According to harmonic transition-state theory on r2SCAN+rVV10//rev-vdW-DF2, *HCOOH → *CHOH + *O on C$_{6}$H$_{6}$*-precovered Mo(321), 1.2 C$_{6}$H$_{6}$* nm⁻² (1.67 nm² of surface per periodic cell) (remark: the same calculation in rev-vdW-DF2 missed its lab check on clean surfaces' barriers; any barrier to entering the layer is left out) has a log10 of the unblocked reaction probability per gas-surface encounter at 300 °C (no blocking by the layer) of 0.0.
According to rev-vdW-DF2, an ordered monolayer of the sulfonic acid C12H26O3S (R-SO3H → RSO3* + H*, R = dodecyl, H* on a surface anion) on clean h-La$_{2}$O$_{3}$(0001) surface (coverage 3.74 molecules nm⁻², 2 per surface cell) (remark: this kind of calculation missed its lab check; such tilts were far too large; includes a rearrangement of the surface) has an average angle between the molecular tails and the surface normal of 49 degrees.
According to HSE06, Ge on Y's site in cubic Y2O3 [Ia-3] (on the Y site with 6 O neighbours at a mean 2.28 Å, net spin 0 μB at charge +1 and 1 μB at charge 0) (remark: one charge is never the lowest (negative U); other motions may carry the capture; the carrier changes its orbital on the way; one vibration describes it poorly; the host also self-traps holes; from an extrapolated curve; such barriers missed their lab check, and real ones can be far lower) has a Marcus hole-capture barrier, q = 0 of 0.54 eV.
At the r2SCAN level, TiSi2 [P6222] (C40 structure, in tension along [2-1-10], other stresses relaxed) shows a length of the most stretched Si–Si bond at 12.5% tensile strain of 3.149 Å, a length of the most stretched Si–Si bond at 15% tensile strain of 3.296 Å and a length of the most stretched Si–Si bond at 17.5% tensile strain of 3.451 Å.
According to RPBE + harmonic transition-state theory on rescaled r2SCAN geometries and vibrations, P interstitial migration in titanium (Ti) [P6$_{3}$/mmc, no. 194] (in the (001) plane, along the fastest direction, PH$_{3}$ and H$_{2}$ at 1 bar each, hypothetical dilute solid solution with no compound phases) (remark: not checked against measurements; reaching this path from the most stable site may cost more; beyond the dilute limit, so only a formal value) has a log10 P (permeability in atoms/m/s, T = 100 °C) of 25.1, a log10 P (permeability in atoms/m/s, T = 400 °C) of 24.4 and a log10 P (permeability in atoms/m/s, T = 800 °C) of 24.3.
At the r2SCAN+rVV10 level, O-deficient orthorhombic Pca2_1 ZrO$_{2}$ with uncompensated vacancies on 3.12% of the O sites ((111) film at -2% biaxial strain, Zr32O62 cell, lowest unconstrained path found for polarization reversal in 32 formula units) (remark: not checked against measurements; the path passes a structure below both polar states; a path that begins at a vacancy wasn't tried) shows a ferroelectric switching barrier of 21.1 meV per formula unit.
At the PBEsol on HSE06 geometries level, C on Al's site next to Ca on Al's site in alpha-Al2O3 [R-3c] (charge -3, spin 1/2, about C1 symmetry, nucleus: Al with 3 O at 1.77 to 1.86 Å and 1 C at 2.04 Å, 2.04 Å from the atom with the most spin) (remark: the isotropic part lacks core polarization) shows an isotropic hyperfine parameter a for ²⁷Al of 29.3 MHz and an axial part b of the aluminum-27 hyperfine interaction (A∥ = A$_{iso}$ + 2b) of 3.63 MHz.
According to r2SCAN+rVV10, the etch step (*Si)2(*SiH)Si• + CF3I(g) → (*Si)2(*SiH)SiI + CF3(g) (the dangling bond taking I from CF3I) on Si(100)-(2×1), with one H on each dimer atom (1.18 nm² cell) (remark: for a side route, as the step probably has no barrier; so low a frequency is only rough) has a lower bound on the imaginary frequency of the transition state of 118 cm^-1.